Computed values

Pd5Hf in Cmmm by PBEsol => electronic density of states near the Fermi level (within about 0.2 eV) 0.438 states/eV per atom
Mo1 Ni7 in Fm-3m, (001) biaxial strain, ε = -4.5% by r2SCAN-L (remark: doubtful: the average over energy may be far from the value at the Fermi level itself, and can even change the other way) => electronic density of states near the Fermi level (within about 0.2 eV) 1.145 states/eV per atom